Compound & System & Method & Remark & Result \\
\hline
Mo(CO)(NO) on the (110) surface of molybdenum & - & RPBE//rev-vdW-DF2 & the same calculation in rev-vdW-DF2 missed its lab check & formation energy referenced to solid Mo and gas-phase CH4, H2O, NH3 and H2 2.88 eV \\
CH2C(C)C(C)CH2O on O/Ru(0001) at an O precoverage of 11.8 atoms/nm² & surface cell area 1.02 nm² & optB88-vdW//rev-vdW-DF2 & the same calculation in rev-vdW-DF2 missed its lab check on clean surfaces & formation energy relative to CH4(g), H2O(g) and H2(g) 9.28 eV; change in adsorbate binding energy from the clean surface (positive = weakened, negative = strengthened) 3.27 eV \\
oxygen interstitial in low-density a-InGaZnO4 with a density of 5.24 g cm⁻³ & site with a peroxide configuration at q = 0, one O bonded to two In (2.14, 2.15 Å), the other to Zn (2.04 Å) and In (2.28 Å), EF at the CBM, referenced to ½O2 & r²SCAN & a learned potential made the glass; not checked against measurements, and a related check on crystals missed; one site in one model; includes a lasting rearrangement of the glass & ΔEf (charge -2) -1.28 eV \\
CCHCHCHCC_ads on rhodium (211) & - & r²SCAN+rVV10//rev-vdW-DF2 & the same calculation in rev-vdW-DF2 missed its lab check; the slab's lower magnetic state isn't used & formation energy (reference species: CH4(g), H2(g)) 6.10 eV \\
CCHCHCHCC_ads on iridium (111) & - & optB88-vdW//rev-vdW-DF2 & the same calculation in rev-vdW-DF2 missed its lab check & formation energy (reference species: CH4(g), H2(g)) 6.34 eV \\